DFT results

With AM05, we obtain for SnGe3O8 (space group R-3) (remark: doubtful: the cell and its end members may not have kept one structure) an energy of mixing from SnO2 and GeO2 in the Pa-3 structure of -9.846 meV/atom.